Calculated properties

When TaZrCN in R-3m is calculated with TPSS, the density of states within about 0.2 eV of the Fermi energy is 0.292 states/eV per atom.
When ScCu2Al3 in P6/mmm is calculated with HSE, the density of states within about 0.2 eV of the Fermi energy is 0.228 states/eV per atom.
We ran vdW-DF-C09 on Ag2CuAu2 in I4mm (in the Ag2CuIn2 lattice) and found that its density of states within about 0.2 eV of the Fermi energy is 0.323 states/eV per atom.
When Ba2HfZrSb4 in P2/m is calculated with GGA-PBEsol, the density of states within about 0.2 eV of the Fermi energy is 0.228 states/eV per atom.
We ran HSE on CoPt2Cu3 in Pmmm and found that its density of states within about 0.2 eV of the Fermi energy is 0.270 states/eV per atom, its spin polarisation of the electronic states near the Fermi level is -13.15 % and its highest spin moment of any atom is 2.394 μ_B.
We ran r2SCAN+D3(BJ) on CdV2S6 in C2/m (in the MnV2S6 lattice) (remark: doubtful) and found that its density of states within about 0.2 eV of the Fermi energy is 0.386 states/eV per atom.
We ran HSE on LiS8 in Cm (remark: doubtful: the average over energy may be far from the value at the Fermi level itself, and can even change the other way) and found that its density of states within about 0.2 eV of the Fermi energy is 0.131 states/eV per atom.
When UCo2 in Fd-3m is calculated with LDA, the density of states within about 0.2 eV of the Fermi energy is 2.029 states/eV per atom and the highest spin moment of any atom is 0.000 μ_B.
We ran r2SCAN+rVV10 on CuPbS3 in P2_1/m (remark: doubtful: the cell's symmetry or starting geometry may have kept it from a lower structure) and found that its density of states within about 0.2 eV of the Fermi energy is 0.466 states/eV per atom.
When ZrMoCN in R3m (P = 12 GPa) is calculated with r²SCAN, the density of states within about 0.2 eV of the Fermi energy is 0.343 states/eV per atom and the mean Fermi velocity ⟨v_F⟩ is 5.334 10⁵ m/s.
When Co4AgRu5 in P4/mmm (in the Co4AgAl5 lattice) is calculated with HSE03, the density of states within about 0.2 eV of the Fermi energy is 0.488 states/eV per atom, the spin polarisation of the electronic states near the Fermi level is -50.63 % and the highest spin moment of any atom is 2.367 μ_B.
When UCu2Ge2 in P4/nmm is calculated with HSE12s, the density of states within about 0.2 eV of the Fermi energy is 0.198 states/eV per atom, the spin polarisation of the electronic states near the Fermi level is 29.95 % and the highest spin moment of any atom is 2.045 μ_B. Experimentally, UCu2Ge2 (ThCr2Si2 type, I4/mmm) has an ordered moment of 1.6 μB (for U).
We ran LDA on V2CrIr2CuGa2 in P-4m2 and found that its density of states within about 0.2 eV of the Fermi energy is 0.564 states/eV per atom.
We ran PBEsol+SOC on Ni3In in Pm-3m ([110], [001] shear strain component = +1.8%) and found that its density of states within about 0.2 eV of the Fermi energy is 1.048 states/eV per atom, its highest spin moment of any atom is 0.249 μ_B and its maximum on-site orbital magnetic moment (absolute value) is 0.021 μ_B.
When BaCo2Si in P6_3/mmc (under biaxial strain of -2.4% in the (0001) plane) is calculated with r²SCAN, the density of states within about 0.2 eV of the Fermi energy is 0.399 states/eV per atom, the spin polarisation of the electronic states near the Fermi level is 16.00 % and the highest spin moment of any atom is 1.658 μ_B.
We ran LDA on TaNb9 in P4/mmm (+1% biaxial strain in the (001) plane) (remark: doubtful: the k-mesh, or the interpolation on it, may be too coarse) and found that its density of states within about 0.2 eV of the Fermi energy is 1.615 states/eV per atom.
When Ti2Sn in P6_3/mmc (uniaxial strain ∥ [11-20]: -3%) is calculated with GGA-PBEsol, the density of states within about 0.2 eV of the Fermi energy is 0.648 states/eV per atom, the E(ε) − E(0) is 8.313 meV per atom and the applied uniaxial stress (σ > 0 for tension) is -4.834 GPa.
When LaRe2B2 in I4/mmm is calculated with SCAN, the density of states within about 0.2 eV of the Fermi energy is 0.429 states/eV per atom.
We ran r²SCAN on SrCu2O3 in Cmmm (uniaxial strain ∥ [001]: +3%) and found that its density of states within about 0.2 eV of the Fermi energy is 0.307 states/eV per atom, its E(ε) − E(0) is 3.317 meV per atom and its applied uniaxial stress (σ > 0 for tension) is 2.949 GPa.
We ran LDA on Ta2V4FeIr in Pm and found that its density of states within about 0.2 eV of the Fermi energy is 0.717 states/eV per atom.
When Sc5PdSn4 in P4/mmm is calculated with r²SCAN, the density of states within about 0.2 eV of the Fermi energy is 0.870 states/eV per atom.
When HfZrAg8 in C2/m (+2.4% uniaxial strain along [100]) is calculated with HSE, the density of states within about 0.2 eV of the Fermi energy is 0.378 states/eV per atom and the applied uniaxial stress (σ > 0 for tension) is 1.018 GPa.
When HgSnBi2 in P4/mmm is calculated with LDA (remark: doubtful), the density of states within about 0.2 eV of the Fermi energy is 0.510 states/eV per atom and the mean Fermi velocity ⟨v_F⟩ is 8.275 10⁵ m/s.
When CsZn4Sb2As in P4/mmm is calculated with HSE, the density of states within about 0.2 eV of the Fermi energy is 0.083 states/eV per atom.
When Zr2CoGe2 in C2/m (at 15 GPa) is calculated with r²SCAN, the density of states within about 0.2 eV of the Fermi energy is 0.514 states/eV per atom.
When Zr4TaN4 in I4/m (under biaxial strain of +1% in the (001) plane) is calculated with GGA-PBEsol, the density of states within about 0.2 eV of the Fermi energy is 0.333 states/eV per atom, the E(ε) − E(0) is 4.532 meV per atom and the average of the two in-plane principal stresses (tension taken as positive) is 5.751 GPa.
We ran rev-vdW-DF2 on BrI in F-43m and found that its density of states within about 0.2 eV of the Fermi energy is 2.596 states/eV per atom, its mean Fermi velocity ⟨v_F⟩ is 2.097 10⁵ m/s and its total-energy difference E − E_Cmcm is 642.0 meV per atom.
We ran LDA on TaW2S2Se4 in P3m1 and found that its density of states within about 0.2 eV of the Fermi energy is 0.304 states/eV per atom.
We ran N12 on AuNi2VS4 in P-42m and found that its density of states within about 0.2 eV of the Fermi energy is 0.886 states/eV per atom, its spin polarisation of the electronic states near the Fermi level is -33.46 % and its highest spin moment of any atom is 0.420 μ_B.
When Mg3La3IrPd2 in P-62m is calculated with HSE, the density of states within about 0.2 eV of the Fermi energy is 0.549 states/eV per atom.
When Co3Pd4Ni in Pmm2 (uniaxially strained by +1% along [010], zero transverse strain) is calculated with GGA-PBEsol, the density of states within about 0.2 eV of the Fermi energy is 1.193 states/eV per atom, the spin polarisation of the electronic states near the Fermi level is -77.02 %, the highest spin moment of any atom is 2.001 μ_B, the E(ε) − E(0) is 1.452 meV per atom and the applied uniaxial stress (σ > 0 for tension) is 3.479 GPa.
We ran HSE12s on Cd2Ge3 in C2/m and found that its density of states within about 0.2 eV of the Fermi energy is 0.394 states/eV per atom.